HSE06 on r2SCAN geometries gives a Zn atom (bonded to 4 O; 2.94 Å from the defect) at interstitial H (charge +1; as a hydroxyl; nearest metals Ga at 2.5 Å, Zn at 2.5 Å, Zn at 2.7 Å, Ga at 2.7 Å and Ga at 2.8 Å) in a-InGaZnO4 (remark: such values missed their lab check; a learned potential made the glass; includes a lasting rearrangement of the glass) a ⁶⁷Zn quadrupolar coupling constant C_Q of -20.6 MHz.